Compound  System  Functional  Remark  E − E(monoclinic film) [meV per formula unit]
tetragonal (P42/nmc) ZrO2 with Si on 6.25% of the cation sites  clamped to the polar phase's (001) plane at +1% biaxial strain, in its own lowest orientation, one quasi-random Zr30Si2O64 cell  r2SCAN+rVV10  this method missed its lab check; the tetragonal cell is distorted, and is tetragonal only on average  -3.2
HfO₂ (polar orthorhombic Pca2₁) doped with Al on 6.25% of the cation sublattice and charge-balanced by vacancies on 1.56% of O sites  clamped to the polar phase's (001) plane at +3% biaxial strain, in its own lowest orientation, one quasi-random Hf30Al2O63 cell  HSE06 on r2SCAN+rVV10 geometries  not checked against measurements  92.3
Hf₀.₅Zr₀.₅O₂ (polar orthorhombic Pca2₁) doped with Ga on 6.25% of the cation sublattice and charge-balanced by vacancies on 1.56% of O sites  clamped to the polar phase's (001) plane at +3% biaxial strain, in its own lowest orientation, one quasi-random Hf15Zr15Ga2O63 cell  HSE06 on r2SCAN+rVV10 geometries  not checked against measurements  92.7
Al-substituted Pbca ZrO₂ (antipolar orthorhombic), Al/(all cations) = 6.25%, compensating O vacancy site fraction = 1.56%  clamped to the polar phase's (111) plane at +3% biaxial strain, in its own lowest orientation, one quasi-random Zr30Al2O63 cell  LDA  not checked against measurements  59.9
Hf₀.₅Zr₀.₅O₂ (polar orthorhombic Pca2₁) doped with Al on 6.25% of the cation sublattice and charge-balanced by vacancies on 1.56% of O sites  clamped to the polar phase's (111) plane at +3% biaxial strain, in its own lowest orientation, one quasi-random Hf15Zr15Al2O63 cell  r2SCAN+rVV10  not checked against measurements; the best-oriented polar phase is strongly distorted  33.0
HfO₂ in the antipolar Pbca structure with a cation-site Si doping level of 6.25%  clamped to the polar phase's (111) plane at -3% biaxial strain, in its own lowest orientation, one quasi-random Hf30Si2O64 cell  r2SCAN  not checked against measurements; the monoclinic phase is strongly distorted  69.0
HfO₂ in the antipolar Pbca structure with a cation-site Ti doping level of 6.25%  clamped to the polar phase's (001) plane at +3% biaxial strain, in its own lowest orientation, one quasi-random Hf30Ti2O64 cell  r2SCAN  not checked against measurements  116.3
tetragonal (P42/nmc) Hf0.5Zr0.5O2 with Si on 6.25% of the cation sites  clamped to the polar phase's (111) plane at +2% biaxial strain, in its own lowest orientation, one quasi-random Hf15Zr15Si2O64 cell  LDA  the same calculation in r2SCAN+rVV10 missed its lab check; the tetragonal cell is distorted, and is tetragonal only on average  -33.1